Simulation summary

Ni2Cu [P-3m1, No. 164], -0.75% equibiaxial strain in (0001) | PBEsol | lattice parameter a 2.447 Å | c lattice constant 6.102 Å | calculated density 9.497 g/cm^3 | average distance from each atom to its closest neighbor 2.442 Å | shortest bond length from Ni to its first coordination sphere 2.440 Å | largest Ni–ligand distance in the first coordination shell 2.495 Å
LuVPO [Pmma, No. 51] | HSE06 | lattice parameter a 5.631 Å | length of lattice vector b 4.110 Å | c lattice constant 5.939 Å | calculated density 6.593 g/cm^3 | average distance from each atom to its closest neighbor 2.245 Å | shortest bond length from Lu to its first coordination sphere 2.103 Å
LaSc2Si4 [Immm, No. 71], -0.5% equibiaxial strain in (001) | r2SCAN | lattice parameter a 3.814 Å | length of lattice vector b 4.203 Å | c lattice constant 17.03 Å | calculated density 4.151 g/cm^3 | average distance from each atom to its closest neighbor 2.588 Å | shortest bond length from Sc to its first coordination sphere 2.731 Å
PuCo3 [R-3m] | PBEsol (remark: doubtful) | lattice parameter a 4.809 Å | c lattice constant 23.95 Å | calculated density 13.11 g/cm^3 | average distance from each atom to its closest neighbor 2.499 Å | shortest bond length from Pu to its first coordination sphere 2.776 Å | largest Pu–ligand distance in the first coordination shell 3.366 Å; vs lab value: a = 5.003, c = 24.42 Å (PuNi3 type)
AuIn2 [Pnma], +0.8% biaxial strain in the (100) plane | r2SCAN | lattice parameter a 7.450 Å | length of lattice vector b 4.208 Å | c lattice constant 8.687 Å | calculated density 10.41 g/cm^3 | average distance from each atom to its closest neighbor 2.843 Å | shortest bond length from In to its first coordination sphere 2.765 Å; vs lab value: unstrained AuIn2 (Fm-3m): density = 10.3 g/cm³
TiAg3 [Fm-3m, No. 225] | r2SCAN | lattice parameter a 6.473 Å | calculated density 9.098 g/cm^3 | average distance from each atom to its closest neighbor 2.803 Å
ZrPd8 [I4/mmm] | r2SCAN | lattice parameter a 8.384 Å | c lattice constant 3.962 Å | calculated density 11.24 g/cm^3 | average distance from each atom to its closest neighbor 2.790 Å | shortest bond length from Pd to its first coordination sphere 2.787 Å | largest Pd–ligand distance in the first coordination shell 2.810 Å
Ga2TeSe [P-6m2] | r2SCAN+D3(BJ) | lattice parameter a 3.921 Å | c lattice constant 16.49 Å | calculated density 5.233 g/cm^3 | average distance from each atom to its closest neighbor 2.495 Å